Simulation summary

compound, symmetry, case, method, result
Nb₃W₄Mo₄ intermetallic, -, "(100)-cut slab, thickness: approx. 14 Å, indexing: ordered cell, substitution: Ta for outermost W", HSE06 hybrid DFT, work function Φ 3.8 eV
LaAgSeTe, R3̄m, -, SevenNet-0+D3(BJ) (machine-learned potential), lowest zone-centre optic mode frequency (negative when imaginary) 20.14 1/cm